Calculated properties

crystal; system; functional; remark; total electron-impact ionization cross section at 8 eV [Å²]; total electron-impact ionization cross section at 10 eV [Å²]; total electron-impact ionization cross section at 12 eV [Å²]; total electron-impact ionization cross section at 15 eV [Å²]; total electron-impact ionization cross section at 20 eV [Å²]; total electron-impact ionization cross section at 30 eV [Å²]
gaseous Mo(PMe3); name: (trimethylphosphine)molybdenum; binary-encounter-Bethe (BEB) theory on Hartree-Fock orbitals with an ωB97M-V threshold; "not checked against measurements; Hartree-Fock's electronic state may differ from DFT's; a ground state's spin is unsure"; 1.87; 3.18; 4.57; 6.59; 10.3; 15.2
gaseous Ir(C5Me5)(cod); name: (1,5-cyclooctadiene)(pentamethylcyclopentadienyl)iridium; binary-encounter-Bethe (BEB) theory on Hartree-Fock orbitals with an ωB97M-V threshold; "not checked against measurements; Hartree-Fock's electronic state may differ from DFT's"; 0.429; 1.47; 3.54; 7.93; 18.3; 33.7
gaseous Fe(PF3)2; name: bis(trifluorophosphine)iron; binary-encounter-Bethe (BEB) theory on Hartree-Fock orbitals with an ωB97M-V threshold; "not checked against measurements; Hartree-Fock's electronic state may differ from DFT's"; 0.0730; 0.471; 0.853; 1.46; 2.71; 6.51
gaseous HfCl2(NH3); name: amminedichlorohafnium; binary-encounter-Bethe (BEB) theory on Hartree-Fock orbitals with an ωB97M-V threshold; "not checked against measurements; Hartree-Fock's electronic state may differ from DFT's; spin-contaminated"; 0.740; 1.60; 2.28; 4.35; 7.68; 11.8
gaseous Ru(OAc); name: (acetato)ruthenium; binary-encounter-Bethe (BEB) theory on Hartree-Fock orbitals with an ωB97M-V threshold; "not checked against measurements; Hartree-Fock's electronic state may differ from DFT's"; 0.00393; 0.290; 0.833; 2.20; 4.87; 8.80
gaseous MoCl(OMe); name: chloro(methoxo)molybdenum; binary-encounter-Bethe (BEB) theory on Hartree-Fock orbitals with an ωB97M-V threshold; "not checked against measurements; Hartree-Fock's electronic state may differ from DFT's"; 0.00905; 0.222; 0.593; 2.08; 4.77; 8.50
gaseous ZrF(OH)2; name: fluorodihydroxozirconium; binary-encounter-Bethe (BEB) theory on Hartree-Fock orbitals with an ωB97M-V threshold; "not checked against measurements; Hartree-Fock's electronic state may differ from DFT's"; 0.165; 0.494; 0.769; 1.30; 2.81; 5.28
gaseous TiH2; name: titanium dihydride; binary-encounter-Bethe (BEB) theory on Hartree-Fock orbitals with an ωB97M-V threshold; "not checked against measurements; Hartree-Fock's electronic state may differ from DFT's"; 0.0300; 0.271; 0.921; 2.04; 3.38; 4.75